{"formula": "bare (100) surface of TiC", "case": "ordered monolayer of the carboxylic acid C9H18O2 (R-COOH → RCOO* + ½ H2, R = octyl), surface density 5.36 molecules per nm², 1 in each cell", "xc": "BEEF-vdW on rev-vdW-DF2 geometries", "remark": "this kind of calculation missed its lab check; such changes were mostly too negative", "work function shift relative to the uncoated surface [eV]": -0.20}
{"formula": "surface reaction Ni(CH2CHCH2)2_ad → Ni(CH2CHCH2)(CH2CHCH)_ad + H_ad on Si-terminated NiSi2(111) in the presence of 15.6 coadsorbed Ni per nm²", "case": "cell cross-section 1.15 nm^2", "xc": "r2SCAN+rVV10//rev-vdW-DF2", "remark": "the same calculation in rev-vdW-DF2 missed its lab check on clean surfaces' barriers; the barrier may be too low, as DFT didn't follow the whole path; it binds differently on the clean surface", "ΔΔE_TS (covered − clean, each vs. gas phase) [eV]": -0.52}
{"formula": "a-HfO2 (6.7 OH/nm²)", "case": "surface O atom (bonded to H and Hf, and to Ta of the adsorbate; donating an H bond to O; level with the adsorbate-free surface's top heavy atom) beside the adsorbed product of the step O-H* + Ta(NMe2)5 → O-Ta(NMe2)4* + HNMe2, 0.84 nm⁻² coverage", "xc": "PBEsol ΔSCF on r2SCAN+rVV10 geometries", "remark": "its lab check passed, but had no case like this; one small patch, and a learned potential made the glass; the product may have lower forms", "E_B(O 1s) (adsorbate-free surface E_vac = 0, calibrated to one experimental line) [eV]": 535.63, "XPS chemical shift of O 1s from the substrate component [eV]": 1.12}
{"formula": "reaction Mo((CH3)3CN)2(N(CH3)2)2* → Mo((CH3)3CN)2(CH3NCH2)(N(CH3)2)* + H* on Si-terminated tetragonal MoSi2(112) precovered with 2.4 N(CH3)2 per nm²", "case": "cell cross-section 1.65 nm^2", "xc": "harmonic transition-state theory on optB88-vdW//rev-vdW-DF2", "remark": "the same calculation in rev-vdW-DF2 missed its lab check on clean surfaces' barriers; may be too fast, as any rise to the separated fragments isn't counted", "log10(k_f/s⁻¹) at 200 °C": -6.0, "log10(k_f/s⁻¹) at 300 °C": -3.0, "log10(k_f/s⁻¹) at 400 °C": -0.8, "log10 of the reactive sticking coefficient at 300 °C, neglecting site blocking by the layer": -6.1}
{"formula": "H_i in a-In-W-O (In:W = 5:1)", "case": "q = -1, H–In = 1.87 and 1.97 Å, nearest O at 2.57 Å from H", "xc": "r2SCAN", "remark": "a learned potential made the glass; this method's wavenumbers just missed their lab check", "highest-frequency H vibrational mode (harmonic) [cm^-1]": 1461, "QTAIM charge of H [e]": -0.44}
{"formula": "amorphous GaZnO_x (Ga/Zn = 1/2)", "case": "O atom (neighbours Ga at 1.87 Å (which has 4 O), Ga at 1.91 Å (4 O), Ga at 2.01 Å (5 O), Zn at 2.37 Å (4 O); 2.94 Å from the defect) at an O vacancy (charge 0; the missing O was bonded to 1 Ga and 2 Zn; nearest metals Ga at 1.5 Å, Zn at 1.5 Å, Zn at 1.9 Å, Ga at 3.0 Å and Zn at 3.3 Å)", "xc": "HSE06 on r2SCAN geometries", "remark": "such values missed their lab check; a learned potential made the glass", "NQCC C_Q for ¹⁷O [MHz]": 2.63, "η (EFG)": 0.54}
{"formula": "4H-SiC", "case": "Sc on the Si site paired with O in an interstitial position, 4H polytype, charge +1, spin 1, on the quasi-cubic site of Si, about C1 symmetry, nucleus: C with 3 Si at 1.82 to 1.85 Å and 1 Sc at 2.08 Å, 3.58 Å from the atom with the most spin", "xc": "HSE06", "remark": "the ground state is unsure", "¹³C isotropic hyperfine parameter a_iso [MHz]": 4.13, "b(¹³C) (where A∥ = a + 2b) [MHz]": 5.50, "net unpaired spin inside the atomic Voronoi polyhedron [electrons]": 0.104, "spin-up minus spin-down s occupation in the atom's PAW sphere [electrons]": 0.003, "atomic p spin population ρ_p (PAW sphere) [electrons]": 0.060}
{"formula": "AlN", "case": "C on the N site paired with Hf on the Al site, charge 0, atom: Al with 3 N at 1.90 to 1.91 Å and 1 C at 1.92 Å, 1.9 Å from the defect", "xc": "r2SCAN", "ground-state partial charge on aluminum from Bader analysis [e]": 2.37, "shift in the QTAIM atomic charge of Al from its value in the defect-free crystal [e]": -0.03}
{"formula": "second intermediate in the aqueous cleavage of the Si-Si bond of SiF3-Si(SiH3)2GeH3 (a cluster model of SiGe) by OH⁻", "case": "3 further explicit waters, etchant at 1 mol/L, associative path; at this point: adduct", "xc": "B3LYP-D4/C-PCM", "r(Si–Si_leaving) [Å]": 2.422}
{"formula": "pristine wurtzite ZnO(10-10)", "case": "reaction InMe2* → InMe* + Me* (further dissociation; following InMe3 → InMe2* + Me*; the grafted In is bonded to two O of the surface), periodic surface cell, 1.34 nm²", "xc": "r2SCAN+rVV10", "remark": "not checked against measurements", "ΔE_rxn [eV]": 0.78, "reaction energy to the product, at the best site found [eV]": 0.71}
{"formula": "Ga2O3 with an amorphous structure", "case": "Ga atom (bonded to 4 O at 1.79 to 1.87 Å), pristine, quenched model 5", "xc": "r2SCAN with semicore states", "remark": "such values missed their lab check; a learned potential made the glass; the sign means little, as η is near 1", "⁷¹Ga quadrupole coupling constant (C_Q) [MHz]": -16.7}
{"formula": "Al3Ir", "sg": "P6_3/mmc, No. 194", "case": "freestanding 1.93 nm thick membrane with (0001) surface orientation, made, atomic layers: 15, termination: Al on both faces, as-cut spacing to next Al/Ir layer: 1.32 Å", "xc": "RPBE on rescaled r2SCAN geometries", "DOS at E_F [states/(eV atom)]": 0.287}
{"formula": "InGaZnO4", "sg": "P2/m", "case": "Al on Zn's site next to a vacancy of Zn, with its cations ordered, net spin 1 μB at charge 0 and 0 μB at charge -1", "xc": "DD-r2SCAN", "remark": "one charge is never the lowest (negative U); such values missed their lab check", "emission FWHM at 0 K for electron capture in charge state 0 [eV]": 0.51}
{"formula": "In/1T-HfS2 monolayer (single adatom)", "xc": "r2SCAN+rVV10", "remark": "may depend on the cell and k-mesh", "d_min(adatom–S) at the saddle point of the lowest-energy hopping path [Å]": 2.80, "elevation above the unadsorbed surface's outermost atom at the activated state of the easiest hop [Å]": 2.10, "Bader charge at the transition state for the most favourable hop [e]": 0.74, "adatom spin moment magnitude (Hirshfeld) at the lowest-barrier hopping saddle point [μ_B]": 0.00}
{"formula": "(111) face of silicon in which each topmost atom carries one OH", "case": "C atom (in CH3; bonded to 3 H, and to Si of the surface) of reacted InMe3 (split into C2H7InO (with OH from the slab, with no bond to the surface) and CH3 (on Si)), 0.87 nm⁻² coverage", "xc": "r2SCAN+rVV10", "remark": "an idealized termination; other products may be lower", "minimum bond distance r_min(C–H) [Å]": 1.09, "longest C-H bond distance [Å]": 1.10, "interatomic distance of the C-Si bond (adsorbate to substrate) [Å]": 1.90, "z − z(top heavy atom of the adsorbate-free surface) [Å]": 0.3}
{"formula": "amorphous In-Ga oxide (In:Ga = 3:1)", "case": "Ga atom (with a share of the trapped electrons; neighbours O at 1.88, 1.88 and 2.00 Å; nearest metal In at 2.67 Å; 1.7 Å from the defect) at an O vacancy holding one H (charge -1; as H on metal; the missing O was bonded to 3 In and 1 Ga; nearest metals Ga at 1.7 Å, In at 1.9 Å, In at 2.4 Å, In at 2.5 Å and In at 3.6 Å)", "xc": "r2SCAN", "remark": "not checked against measurements; a learned potential made the glass; it may ionize in a larger cell; metals trap two of the electrons, and in HSE06 such forms are almost never as stable as charge +1; without the cell's charged background, about 0.2 eV higher per unit of positive charge; with the core hole its sign may differ", "ΔE_B(Ga 1s, initial state) with respect to the pristine-film Ga average [eV]": 0.24, "initial-state Ga 1s core-level binding energy shift relative to the same atom in the defect-free structure [eV]": -0.15}
{"formula": "amorphous InGaO_x (In/Ga = 2/1)", "case": "O atom (bonded to 3 In; 3.38 Å from the defect) at interstitial H (charge -1; as H on metal; nearest metals Ga at 1.6 Å, In at 2.3 Å, In at 2.9 Å, In at 3.5 Å and In at 3.6 Å)", "xc": "LAK on r2SCAN geometries", "remark": "such values missed their lab check; a learned potential made the glass; usually not the lowest form at this charge; includes a lasting rearrangement of the glass", "NQCC C_Q for ¹⁷O [MHz]": 3.42}
{"formula": "AuAl2", "sg": "Fm-3m", "observed": "formation enthalpy = -30.2 kcal/mol (298 K)", "xc": "PBEsol on r2SCAN geometries", "ΔH_f [eV atom⁻¹]": -0.45}
{"formula": "Ta", "sg": "Im-3m, No. 229", "case": "Ir diffusion by exchange with a vacancy, replacing tantalum, with a tantalum-site vacancy as its partner", "xc": "RPBE on r2SCAN geometries", "remark": "the same calculation in r2SCAN missed its lab check on differences between solutes", "diffusion activation energy at the equilibrium vacancy concentration [eV]": 4.57, "extrinsic diffusion activation energy (fixed vacancy concentration) [eV]": 1.62}
{"formula": "rutile TiO2", "sg": "P4_2/mnm, No. 136", "case": "Pd on the Ti site, charge +1, spin 1/2, about C1 symmetry, nucleus: O with 1 Pd at 1.94 Å and 2 Ti at 2.16 to 2.19 Å, with the most spin", "xc": "DD-PBE0 on HSE06 geometries", "remark": "a lower, rearranged state exists", "¹⁷O hyperfine coupling (A_xx + A_yy + A_zz)/3 [MHz]": -38.0, "A_dip(¹⁷O) (A∥ = A_iso + 2A_dip) [MHz]": -106, "C_Q(¹⁷O) [MHz]": -8.08, "net unpaired spin inside the atomic Voronoi polyhedron [electrons]": 0.709}
{"formula": "HfZrO4", "sg": "Pc, No. 7", "case": "Sr on the Hf site paired with Y on the Hf site, polar orthorhombic phase, Hf and Zr in alternate (001) planes, charge 0, spin 1/2, about C1 symmetry, nucleus: Hf with 7 O at 1.96 to 2.25 Å, 3.14 Å from the atom with the most spin", "xc": "HSE06", "remark": "a lower, rearranged state exists", "net unpaired spin inside the atomic Voronoi polyhedron [electrons]": -0.005, "N_d↑ − N_d↓ in the atom's PAW sphere [electrons]": -0.004}
{"formula": "amorphous SiO2 with a surface OH density of 4.1 nm⁻²", "case": "band of the Si-O stretch of OH bonded to Si (mixed with the motion of the slab's own bonds; the lower in wavenumber of 2 such; 2 modes per cell) at the reacting site after the step O-H* + SiH3(NiPr2) → O-SiH3* + HNiPr2, supercell cross-section 1.5 nm²", "xc": "r2SCAN+rVV10", "remark": "such values missed their lab check in r2SCAN+rVV10; one small patch, and a learned potential made the glass; the product may have lower forms", "lower end of the band's harmonic frequency range [cm^-1]": 925, "highest harmonic frequency in the band [cm^-1]": 954}
{"formula": "cubic In2O3 (space group Ia-3) in which Bi replaces 3.12% of the In atoms (9.5×10²⁰ cm⁻³)", "case": "r2SCAN cell dimensions of the dopant-free crystal, periodic neutral dopants on 6-coordinate sites with O ligands, local point group -3, spin-orbit effects excluded", "xc": "HSE06 on r2SCAN geometries", "remark": "not checked against measurements; another form is close in energy, and other methods may prefer it; one dopant per cell can't show mixed charge states", "number of free carriers per dopant atom in the host bands": 0.00}
{"formula": "fluorinated α-Al2O3(0001), with 15.3 bridging F per nm², then modified (O replaced by 2 F: 2.2 per nm²)", "case": "recoil ejection of AlF from the surface, AlF recoiling as a unit along the outward normal, bound to the surface by 4 Al–F bonds, its Al initially 1.34 Å below the uppermost atom, 1.37 nm² supercell at 0 K", "xc": "r2SCAN", "pre-kick mean Al-F bond length to the surface [Å]": 1.80, "intragroup Al-F bond length before the kick [Å]": 1.64, "net Bader charge on the group before the kick [e]": 1.71, "Bader charge on the kicked Al atom before the kick [e]": 2.54, "pre-recoil average Bader net charge of the fluorine atoms bonded to it [e]": -0.86}
{"formula": "bare C54-TiSi2(001)", "case": "F atom (bonded to C; one of 7 alike) of intact adsorbed octafluorocyclobutane, coverage 0.64 per nm²", "xc": "PBEsol ΔSCF on r2SCAN+rVV10 geometries", "remark": "not checked against measurements; the thin slab distorts; the surface is metastable, as it has a lower form; at best metastable, as a reacted form is lower; a charge-transfer final state, so the main line may lie higher", "F 1s BE shift (after adding the work function of the surface without adsorbates, reference: F attached to C in C4F8 vapor) [eV]": -2.14}
{"formula": "AlSb(110) surface without adsorbates", "case": "reaction AsH2C(CH3)3(g) → AsHC(CH3)3* + H* (dissociative adsorption; AsHC(CH3)3 goes to the Al atom and H to the Sb atom) at two bonded surface atoms (bare Al and bare Sb), periodic surface cell, 1.61 nm²", "xc": "transition-state theory on rev-vdW-DF2//r2SCAN+rVV10", "remark": "r2SCAN+rVV10 missed its lab check on barriers", "lg(k/s⁻¹), adsorbed state → TS, at 400 °C": 4.7, "lg(k/s⁻¹), adsorbed state → TS, at 550 °C": 6.2, "lg(k/s⁻¹), adsorbed state → TS, at 700 °C": 7.3}
{"formula": "amorphous InZnO_x (In/Zn = 1/5)", "case": "Zn atom (bonded to 4 O; to 5 O without the defect; 4.00 Å from the defect) at an O vacancy holding two H (charge 0; as two H on metals; the missing O was bonded to 4 Zn; nearest metals Zn at 1.7 Å, Zn at 2.0 Å, Zn at 2.1 Å, Zn at 2.6 Å and In at 3.1 Å)", "xc": "r2SCAN", "remark": "not checked against measurements; a learned potential made the glass; with the core hole its sign may differ", "ΔE_B(Zn 1s, initial state) with respect to the pristine-film Zn average [eV]": 0.10, "initial-state Zn 1s core-level binding energy shift relative to the same atom in the defect-free structure [eV]": 0.04}
{"formula": "CH3CH2OH adsorbed on the Ir(111) surface with 3.1 preadsorbed acetylacetonate ligands per nm²", "case": "1.61 nm² cell, acac: acetylacetonate", "xc": "r2SCAN+rVV10//rev-vdW-DF2", "remark": "the same calculation in rev-vdW-DF2 missed its lab check on clean surfaces; the layer has a lower arrangement that the search missed; the search may have missed a lower arrangement of the layer", "binding energy to the surface (negative if bound) [eV]": -0.73}
{"formula": "CdTe", "case": "P on the Te site", "xc": "DD-RSH-CAM", "remark": "spin-orbit coupling matters here, and is left out; may be too deep; a charge may not be stable; a less sure level; this method missed its lab check", "(0/1+) charge transition level above the VBM [eV]": 0.06, "(0/1+) charge transition level below the CBM [eV]": 1.90}
{"formula": "amorphous In-Ga oxide (In:Ga = 1:2)", "case": "O atom (bonded to 1 In and 3 Ga; to 1 In and 2 Ga without the defect; 3.26 Å from the defect) at interstitial H (charge +1; as a hydroxyl; nearest metals Ga at 2.3 Å, Ga at 2.7 Å, In at 2.7 Å, Ga at 2.8 Å and Ga at 2.9 Å)", "xc": "r2SCAN", "remark": "not checked against measurements; a learned potential made the glass; includes a lasting rearrangement of the glass; without the cell's charged background, about 0.2 eV higher per unit of positive charge; with the core hole its sign may differ", "ΔE_B(O 1s, initial state) with respect to the pristine-film O average [eV]": 0.08, "initial-state O 1s core-level binding energy shift relative to the same atom in the defect-free structure [eV]": 0.13}
{"formula": "Si-Si scission by F⁻(aq) (Si model cluster: Si(SiH3)F2-SiH3)", "case": "associative pathway, 2 additional explicit waters, etchant concentration 1 mol/L", "xc": "ωB97M-V/SMD//B3LYP-D4", "remark": "this method missed its lab check", "reactant-complex free energy at 25 °C, referenced to the free reactants [kJ/mol]": 18.4, "relative Gibbs energy of TS1 (Si-F formation, 25 °C, separated reactants taken as zero) [kJ/mol]": 21.7, "Gibbs energy change from the separated reactants to the first intermediate (adduct) at 25 °C [kJ/mol]": -28.9, "Gibbs energy of the second transition state relative to the separated reactants (Si-O forms and Si-Si breaks, 25 °C) [kJ/mol]": 29.1, "second-intermediate free energy referenced to the free reactants (bond broken, entering group bonded to the centre, 25 °C) [kJ/mol]": 24.7, "G(TS3, 2 H transfers) − ΣG(isolated reactants) at 25 °C [kJ/mol]": 25.1}
{"formula": "bare (110) surface of NiAl", "case": "ordered monolayer of the alcohol C18H38O (R-OH → RO* + ½ H2, R = octadecyl), surface density 3.46 molecules per nm², 2 in each cell", "xc": "rev-vdW-DF2", "remark": "this kind of calculation missed its lab check; such changes were mostly too negative", "work function shift relative to the uncoated surface [eV]": -1.77}